Crystal  Symmetry  Case  Theory  Remark  Result
HfZrO<sub>4</sub>  No. 7  H<sub>i</sub>–Y<sub>Zr</sub> center, polar orthorhombic phase, Hf and Zr in alternate (001) planes, charge 0, C1 symmetry, local vibrational mode: the 3rd highest of 3, a bend or wag of H across its bond to O  r²SCAN  may lie within the host's longitudinal optical band  proportion of the vibrational mode's kinetic energy localised on the hydrogen of the defect 0.84; normalized kinetic energy distribution (KED) weight in the mode for a neighboring O atom 0.97 Å away from the defect's H 0.05
4H-SiC  -  Si<sub>C</sub>–C<sub>Si</sub> center, 4H polytype, charge 0, Cs symmetry, local vibrational mode: the 3rd highest of 4, in a phonon gap  r²SCAN  -  E<sub>kin</sub>(atom)/E<sub>kin</sub>(mode) for one C at 1.66 Å from the defect C 0.38; E<sub>kin</sub>(atom)/E<sub>kin</sub>(mode) for one C at 1.65 Å from the defect C 0.19; proportion of the vibrational mode's kinetic energy localised on the carbon of the defect 0.11; E<sub>kin</sub>(atom)/E<sub>kin</sub>(mode) for one C at 1.67 Å from the defect C 0.07